Calculated properties

Formula, System, Theory, Height of I relative to the top atomic plane of the clean surface [Å], Distance of I from the ideal lattice position [Å], Nearest I–Mo separation [Å], Nearest I–Si separation [Å], net charge on iodine (Bader partitioning) [e], Maximum relaxation distance of any host atom [Å]
substitutional I replacing one Si atom at a depth of 0.6 Å beneath the Si-terminated hexagonal MoSi₂(101̄1) surface, I relaxes off the site, rev-vdW-DF2, 0.65, 1.69, 2.78, 3.29, -0.33, 1.07